- Ni6Dy3Si2 (space group Im-3m): r²SCAN C11 208 GPa, C12 91.6 GPa, C44 88.4 GPa
- Al4ZnO7 (space group C2/c): r²SCAN C11 213 GPa, C12 79.5 GPa, C13 120 GPa, C22 210 GPa, C23 150 GPa, C33 234 GPa
- Rh5Ti4Y (space group P4/mmm): r²SCAN C11 199 GPa, C12 177 GPa, C13 126 GPa, C33 307 GPa, C44 48.5 GPa, C66 56.2 GPa
- Sc5CuS4 (space group C2/m): r²SCAN C46 -20.1 GPa
- CuPdCaSi2 (space group I-4m2): r²SCAN C11 180 GPa, C12 51.4 GPa, C13 85.0 GPa, C33 185 GPa, C44 58.8 GPa, C66 38.4 GPa
- TaCa4N4 (space group P-1): r²SCAN C44 29.5 GPa, C55 44.1 GPa, C66 47.4 GPa, C14 -5.7 GPa, C15 6.4 GPa, C16 -10.6 GPa
- C5H6AgNO3 (space group P21/c): r2SCAN+rVV10 C11 30.2 GPa, C12 15.5 GPa, C13 23.6 GPa, C22 18.2 GPa, C23 11.2 GPa, C33 40.0 GPa
- ZnRhRuHf (space group Pmmm): r²SCAN C44 97.8 GPa, C55 107 GPa, C66 95.9 GPa
- Al3Zn6Sr2Ba (space group P4/mmm): r²SCAN C11 95.2 GPa, C12 14.3 GPa, C13 29.2 GPa, C33 65.7 GPa, C44 36.7 GPa, C66 27.7 GPa
- CsCl-type CdLa: r²SCAN C11 58.6 GPa, C12 40.8 GPa, C44 29.7 GPa
- SrBa5S6 (space group C2/m): r2SCAN+rVV10 C46 12.2 GPa
- Mn4MoV (space group C2): r²SCAN C44 80.5 GPa, C55 88.6 GPa, C66 87.8 GPa, C15 -13.2 GPa, C25 9.9 GPa, C35 4.9 GPa